r²SCAN ΔSCF on r²SCAN+rVV10 geometries gives a surface Ir atom (bonded to 9 Ir, and to Cl and Mo of the adsorbate; 0.1 Å above the adsorbate-free surface's top heavy atom) beside intact adsorbed MoO2Cl2 on pristine iridium (111) substrate (θ = 0.98 nm⁻²) (remark: its lab check passed, but had no case like this; partly dissociated, with a bond stretched by over 18%; at best metastable, as a reacted form is lower) an Ir 4f7/2 BE (vs. E$_{F}$, one-point calibration to experiment) of 60.53 eV, an Ir 4f7/2 CLS relative to the substrate component of -0.28 eV, an initial-state Ir 4f7/2 chemical shift referenced to the substrate signal of -0.32 eV and a final-state contribution to the Ir 4f7/2 core-level shift relative to the substrate peak of 0.04 eV.